Crystal	System	Method	Remark	Result
amorphous Si3N4 with 4.3 NH2 and 4.3 NH per nm²	surface Si atom (bonded to 3 N, and to F of the adsorbate; 1.8 Å below the adsorbate-free surface's top heavy atom; Si-N 1.68 to 1.72 Å, Si-adsorbate F 1.61 Å) beside reacted F2 (split into 2 × F (on Si)), coverage 0.86 per nm²	PBEsol ΔSCF on r²SCAN+rVV10 geometries	its lab check passed, but had no case like this; one small patch, and a learned potential made the glass; the surface is metastable, as it has a lower form; other products may be lower	core-level Si 2p3/2 binding energy (from the vacuum level of the adsorbate-free surface, calibrated to one measured line) 105.34 eV; core-level Si 2p3/2 binding-energy shift (relative to the substrate's own line) 0.23 eV
dried amorphous SiO<sub>2</sub> surface with strained, exposed Si and a free OH density of 1.4 nm⁻²	surface Si atom (bonded to 3 O, and to N of the adsorbate; 1.5 Å below the adsorbate-free surface's top heavy atom) beside reacted Zr(NEtMe)4 (split into C9H24N3Zr (on O and Si) and C3H8N (on Si)), coverage 0.69 per nm²	r²SCAN ΔSCF on r²SCAN+rVV10 geometries	its lab check passed, but had no case like this; one small patch, and a learned potential made the glass; the surface is metastable, as it has a lower form; other products may be lower	core-level Si 2p3/2 binding energy (from the vacuum level of the adsorbate-free surface, calibrated to one measured line) 108.78 eV; core-level Si 2p3/2 binding-energy shift (relative to the substrate's own line) -0.03 eV; initial-state part of the Si 2p3/2 shift (relative to the substrate's own line) 0.36 eV; final-state (screening) part of the Si 2p3/2 shift (relative to the substrate's own line) -0.39 eV
Si(100)-(2×1), with one OH and one H on each dimer, and every OH on the same side of the row	surface Si atom (bonded to 3 Si, and to F of the adsorbate; 1.5 Å below the adsorbate-free surface's top heavy atom) beside reacted XeF2 (split into Xe (with no bond to the surface) and 2 × F (on Si)), coverage 0.85 per nm²	r²SCAN ΔSCF on r²SCAN+rVV10 geometries	its lab check passed, but had no case like this; other products may be lower	core-level Si 2p3/2 binding energy (from the vacuum level of the adsorbate-free surface, calibrated to one measured line) 104.85 eV; core-level Si 2p3/2 binding-energy shift (relative to the substrate's own line) 1.28 eV; initial-state part of the Si 2p3/2 shift (relative to the substrate's own line) 0.87 eV; final-state (screening) part of the Si 2p3/2 shift (relative to the substrate's own line) 0.41 eV
pristine CoSi<sub>2</sub>(111) terminated by a complete Si–Co–Si triple layer	surface Si atom (bonded to 3 Co and 2 Si, and to Cl and Mo of the adsorbate; 0.1 Å above the adsorbate-free surface's top heavy atom) beside reacted MoCl5 (split into Cl3Mo (on Co and Si), Cl (on Co and Si) and Cl (on Si)), coverage 0.91 per nm²	PBEsol ΔSCF on r²SCAN+rVV10 geometries	its lab check passed, but had no case like this; other products may be lower	core-level Si 2p3/2 binding energy (from the Fermi level, calibrated to one measured line) 99.83 eV; core-level Si 2p3/2 binding-energy shift (relative to the substrate's own line) 0.25 eV